Calculated properties

fcc Cu Σ7(321)[-111] symmetric tilt GB with C solute, 1.05 solute atoms per nm² / r2SCAN (remark: this method missed its lab check) / segregation energy from its most stable site in bulk Cu (negative if bound) (most stable site): -0.70 eV